At the r2SCAN-D4//ωB97X-D3(BJ) level, the gas-phase dissociative ionization e⁻ + GeH2(thf) → GeH2⁺ (as loosely held pieces) + THF + 2 e⁻ (thf: tetrahydrofuran) (remark: not checked against measurements) shows a thermochemical onset at 0 K of 9.74 eV. At the r2SCAN-D4//ωB97X-D3(BJ) level, the gas-phase electron-impact dissociative ionization SiH2(CF3) + e⁻ → H⁺ + SiH(CF3) + 2e⁻ (remark: not checked against measurements) shows a thermochemical onset at 0 K of 16.70 eV. According to PBE0-D3(BJ)//ωB97X-D3(BJ), the gas-phase electron-impact dissociative ionization AuBr3 + e⁻ → AuBr2⁺ (rearranged) + Br + 2e⁻ (remark: not checked against measurements; a ground state's spin is unsure) has a thermochemical onset at 0 K of 11.17 eV. According to CCSD(T)//ωB97X-D3(BJ), the gas-phase electron-impact dissociative ionization SiFClI2 + e⁻ → I⁺ + SiFClI + 2e⁻ (remark: not checked against measurements) has a thermochemical onset at 0 K of 13.31 eV. According to PBE0-D3(BJ)//ωB97X-D3(BJ), the gas-phase dissociative electron attachment e⁻ + Co(tBu-dad) → Co⁻ + tBu-dad (tBu-dad: 1,4-di-tert-butyl-1,4-diazabutadiene) (remark: not checked against measurements; a ground state's spin is unsure) has a thermochemical onset at 0 K of 1.23 eV. According to B2GP-PLYP-D3(BJ)//ωB97X-D3(BJ), the gas-phase dissociative electron attachment e⁻ + ZrBr → Zr + Br⁻ (remark: not checked against measurements; a ground state's spin is unsure; an atom's spin-orbit lowering may be too small) has a thermochemical onset at 0 K of 0.79 eV. At the ωB97M-V//ωB97X-D3(BJ) level, the gas-phase dissociative electron attachment e⁻ + Ge(allyl)Me3 → GeMe3 + allyl⁻ (remark: not checked against measurements) shows a thermochemical onset at 0 K of 2.30 eV. At the CCSD(T)//ωB97X-D3(BJ) level, gas-phase dissociative attachment (e + Ir(NH2)2 → NH2⁻ + Ir(NH2)) (remark: not checked against measurements) shows a thermochemical onset at 0 K of 2.99 eV.